First-principles data

We ran WC on zinc-blende silicon carbide and found that its hole mass (harmonic mean over directions) is 0.495 m_e. Measurements on it find a hole mass of 0.45 m_e (3C).